Calculated properties

TiN(111) slab capped by a complete O plane in place of the next N plane, with one O–H bond per three capping O atoms, C atom (in C11H24HfN3, which has no bond to the surface; bonded to 3 H and N; one of 6 alike) of reacted HfCp(NMe2)3 (turned into C11H24HfN3 (with H from the slab, with no bond to the surface)), surface coverage 0.62 nm⁻² by RPBE ΔSCF on r2SCAN+rVV10 geometries (remark: not checked against measurements; an idealized termination; other products may be lower; the hole is probably overscreened in this small cell; a charge-transfer final state, so the main line may lie higher) => chemical shift ΔE_b of the C 1s core level, vacuum-referenced by adding the adsorbate-free surface's work function, relative to C bound to 3 H and N in an isolated HfCp(NMe2)3 molecule -0.10 eV
ZnInGaO4 [R3m], V on Zn's site, ordered model, charge +1, 2 unpaired electrons, no free-carrier scattering, 1e20 defects/cm³ by HSE06 (partly with r2SCAN force constants) + T-matrix and Boltzmann transport (remark: the same calculation in r2SCAN missed its lab check on dopants that give free carriers; the defect's scattering is probably a little low; leaves out scattering by the defect's spin or reorientation; the real, disordered material conducts heat much less well) => 300 K lattice thermal conductivity k_⊥c 26.5 W/mK, κ_ph(300 K) along c 17.3 W/mK
m-hafnium oxide, Os substitutional on Hf, charge -1, spin 1/2, about C1 symmetry, nucleus: O with 1 Os at 2.01 Å and 2 Hf at 2.01 to 2.12 Å, 2.01 Å from the atom with the most spin by PBEsol on HSE06 geometries => Fermi contact hyperfine coupling a_iso of ¹⁷O -2.44 MHz, uniaxial hyperfine constant b of the oxygen-17 nucleus (A∥ = a + 2b) -6.44 MHz, ¹⁷O quadrupolar coupling constant C_Q -3.38 MHz, Voronoi spin population of the atom 0.048 electrons
alpha-alumina, Mg–C defect pair (Mg_Al–C_Al), charge +2, spin 1, about C1 symmetry, nucleus: Mg with 6 O at 1.94 to 2.25 Å, part of the defect, 1.97 Å from the atom with the most spin by r2SCAN on HSE06 geometries (remark: the sign means little, as η is near 1) => ²⁵Mg nuclear quadrupole coupling constant 6.60 MHz
rupture of the Si–N linkage upon HF₂⁻ attack on Si(NH₂)₂(OH)–NHSiH₃ (a molecular model of silicon nitride) in aqueous media, 4 extra explicit H2O, [etchant] = 1 M, associative pathway by PBE0-D3(BJ)/SMD//B3LYP-D4 (remark: this method missed its lab check; the change with temperature is unreliable; probably overstates the barrier, as another protonated group would leave first; ωB97M-V's Si-N barriers are far below those from measured etch rates) => common logarithm of the transition-state theory (TST) rate per bond per second in 1 molar etchant at 80 °C 3.2
Y/F co-substituted polar orthorhombic Hf₀.₅Zr₀.₅O₂, Y at 12.5% of the cation sublattice and F at 6.25% of the anion sublattice, fully relaxed, one Hf₁₄Zr₁₄Y₄O₆₀F₄ SQS, lowest unconstrained polarization switching pathway found for 32 f.u. by r2SCAN (remark: not checked against measurements) => ferroelectric switching energy barrier 42.1 meV per formula unit
gaseous Te(tBu)Cl, name: (tert-butyl)chlorotellurium by binary-encounter-Bethe (BEB) theory on Hartree-Fock orbitals with an ωB97M-V threshold (remark: not checked against measurements) => electron-impact total ionization cross section (TICS) at 10 eV 0.659 Å², electron-impact total ionization cross section (TICS) at 12 eV 1.52 Å², electron-impact total ionization cross section (TICS) at 15 eV 3.45 Å², electron-impact total ionization cross section (TICS) at 20 eV 7.65 Å², electron-impact total ionization cross section (TICS) at 30 eV 13.5 Å², electron-impact total ionization cross section (TICS) at 50 eV 17.9 Å²
reaction Al(C₂H₅)₃* + ZrCl₄* → Al(C₂H₅)₃Cl* + ZrCl₃* on D0₂₃-structured ZrAl₃(110) with Al termination by RPBE//rev-vdW-DF2 (remark: this method puts whole depositions too far uphill) => Δ_rE for separately adsorbed species 0.42 eV
4H-silicon carbide [No. 186], Si–Mg defect pair (Si_C–Mg_Si), 4H polytype, charge +1, spin 1/2, on the hexagonal site of Si and the quasi-cubic site of C, about Cs symmetry, nucleus: C with 3 Si at 1.87 to 1.99 Å and 1 Mg at 2.14 Å, 2.33 Å from the atom with the most spin, mean of 2 alike by r2SCAN on HSE06 geometries (remark: this charge is never the stable one; in a test radical the isotropic part was over 25% off the all-electron value) => ¹³C Fermi contact term a 42.5 MHz, dipolar ¹³C hyperfine coupling constant T (A∥ = a_iso + 2T) 7.12 MHz
CH₄/Rh(100) by r2SCAN+rVV10//rev-vdW-DF2 (remark: the same calculation in rev-vdW-DF2 missed its lab check) => adsorption energy (negative values indicate binding) -0.22 eV
reaction Cu(hfac)2(g) + 8 HCHO(g) → Cu(s) + 3 C2H2(g) + 12 CO(g) + 12 HF(g), hfac: hexafluoroacetylacetonate by ωB97M(2) with measured sublimation enthalpies (remark: the same calculation in ωB97M-V missed its lab check) => enthalpy of reaction at 298 K 1.41 eV
reaction Al(CH3CH(CH2)CH3)2(Me-amd)* → Al(CH3CH(CH2)CH3)(Me-amd)* + CH3CH(CH2)CH3* on Al-terminated NiAl(100), Me-amd: N,N'-dimethylacetamidinate by rev-vdW-DF2 (remark: this method puts whole depositions too far uphill) => Δ_rE for separately adsorbed species -0.90 eV
polar orthorhombic (Pca21) HfO2 with Se on 1.56% of the anion sites, stress-free, Hf32O63Se cell, single domain, axis 1 the long one and 3 along the polarization as counted from fluorite by r2SCAN (remark: not checked against measurements) => elastic constant C11 374 GPa, elastic constant C22 397 GPa, elastic constant C33 388 GPa, elastic constant C23 129 GPa, elastic constant C13 105 GPa, elastic constant C12 146 GPa
second intermediate in the aqueous cleavage of the Ge-Si bond of Ge(OH)2-Si on an edge of a ten-atom cage cut from silicon and capped with H, as on a (100) face, with Si elsewhere (a cluster model of SiGe) by HF, 3 further explicit waters, etchant at 1 mol/L, associative path; at this point: with the bond broken and a new group on the center by ωB97M-V/SMD//B3LYP-D4 => intrinsic atomic orbital (IAO) charge on the Ge center 1.40 e, q_IAO(leaving Si) -0.39 e, WBI of the newly formed Ge–F bond 0.60
amorphous In-Ga-Zn oxide (In:Ga:Zn = 2:3:1), H atom (neighbours Ga at 1.63 Å (which has 4 O), In at 2.06 Å (5 O); nearest O at 2.39 and 2.68 Å) at an O vacancy with one H 2.9 Å away (charge -1; as H on metal; the missing O was bonded to 2 In and 2 Ga; the metals nearest to the vacant site are Zn at 0.9 Å, In at 2.2 Å, In at 2.4 Å, Ga at 2.6 Å and Zn at 3.4 Å) by r2SCAN (remark: such values missed their lab check, which had only other elements; a learned potential made the glass; metals trap two of the electrons, and in HSE06 such forms are almost never as stable as charge +1) => electric quadrupole coupling constant C_Q of the ²H nucleus 0.058 MHz, asymmetry parameter of the nuclear quadrupole interaction 0.40
amorphous In-Ga-Zn oxide (In:Ga:Zn = 10:1:1), O atom (bonded to 4 In; 2.88 Å from the defect) at an O vacancy (charge +2; the missing O was bonded to 2 In and 2 Zn; nearest metals Zn at 2.2 Å, In at 2.3 Å, In at 2.5 Å, Zn at 2.5 Å and In at 3.4 Å) by LAK on r2SCAN geometries (remark: such values missed their lab check; a learned potential made the glass) => ¹⁷O NMR quadrupolar coupling parameter C_Q 1.97 MHz
amorphous oxide with a metal composition of In:Ga:Zn = 1:3:6, O atom (bonded to 2 Ga and 2 Zn; 2.90 Å from the defect) at interstitial H (charge -1; as H on metal; nearest metals Zn at 1.6 Å, In at 2.2 Å, Zn at 2.6 Å, Ga at 2.7 Å and Ga at 3.1 Å) by HSE06 on r2SCAN geometries (remark: such values missed their lab check; a learned potential made the glass; usually not the lowest form at this charge; includes a lasting rearrangement of the glass) => ¹⁷O NMR quadrupolar coupling parameter C_Q 4.56 MHz
Fe on Ga's site with added H near the interface of SiO2 on the polar faces of GaN, d = 3.2 Å into GaN, interface 1: Ga-polar GaN(0001)/SiO₂ by r2SCAN (remark: one site in one model; its depth differs with its charge; not checked against measurements) => binding energy of H referenced to interstitial H (4.8 Å into GaN), Fermi energy at the VBM of GaN, positive = bound 0.64 eV, hydrogen binding energy (> 0 if bound) relative to the interstitial 4.8 Å within GaN, E_F at mid-gap of GaN 1.08 eV, binding energy (bound if positive) versus interstitial H at a depth of 4.8 Å in GaN, Fermi energy at the CBM of GaN 1.75 eV
product-side complex along the gas-phase abstraction path from Ta(CH₃)₃Cl₂ + CF₃ to Ta(CH₂)(CH₃)₂Cl₂ + CHF₃, in the doublet electronic state by ωB97X-D3(BJ) => carbon–hydrogen distance for the bond that the reaction cleaves 3.74 Å, Mayer bond order of the C–H bond broken in the reaction 0.00, distance between the C and H atoms that become bonded in the reaction 1.10 Å, C-H MBO (bond formed on reaction) 0.99
a single Zr adatom on monolayer h-BN by HSE06+D3(BJ)//r2SCAN+rVV10 (remark: the same calculation in r2SCAN+rVV10 missed its lab check on metal adatoms) => adatom adsorption energy E_ads (gas-phase atom as zero, negative if bound) -1.045 eV
aqueous cleavage of the Si-O bond of SiF-O at a corner of the prism Si₆O₉, on the edge between its two triangles, whose other corners bear H (a cluster model of SiO₂) by H₃PO₄, 3 extra explicit H2O, [etchant] = 1 M, associative pathway by LC-ωPBE-D3(BJ)/SMD//B3LYP-D4 (remark: this method missed its lab check) => relative Gibbs energy of the post-reaction complex (25 °C, separated reactants as zero) 26.3 kJ/mol
amorphous oxide with a metal composition of In:Ga:Zn = 5:1:6, Ga atom (bonded to 5 O; 3.65 Å from the defect) at an O vacancy (charge +2; the missing O was bonded to 2 In and 2 Zn; nearest metals Zn at 2.2 Å, In at 2.2 Å, Zn at 2.6 Å, In at 2.6 Å and Ga at 3.3 Å) by r2SCAN (remark: not checked against measurements; a learned potential made the glass; without the cell's charged background, about 0.2 eV higher per unit of positive charge; with the core hole its sign may differ) => initial-state chemical shift of the Ga 1s binding energy from its mean in the defect-free film -0.20 eV, Ga 1s binding energy shift in the initial-state approximation, relative to the same atom without the defect 0.14 eV
α-cristobalite SiO₂(101) slab with single (Q3) silanols at a coverage of 4.9 nm⁻², O atom (in C4H10GaO3; bonded to O and Ga; accepting an H bond from O) of the adsorbed product of the step O-GaEt2* + O3 → O-GaEt(OOOEt)* (earlier: GaEt3 binds at O-H and loses Et as C2H6), surface coverage 0.61 nm⁻² by PBEsol ΔSCF on r2SCAN+rVV10 geometries (remark: its lab check passed, but had no case like this; the product may have lower forms) => O 1s core-level binding energy (CLBE, from the surface's pre-adsorption vacuum level, aligned to one measured peak) 537.71 eV, O 1s CLS relative to the substrate component -0.23 eV
vacant O site near the junction of Al₂O₃ with the (001) surface of Ge, Al₂O₃/Ge(001) interface 1 (upper Ge face), 6.0 Å into the a-Al₂O₃, site coordinated by 3 Al by HISS (remark: one site in one model; includes a wider rearrangement of the stack; not converged with the cell's size; a lower structure may be missing; the same calculation in HSE06 missed its lab check) => effective correlation energy U (negative for negative-U behavior), charge state +1 -2.41 eV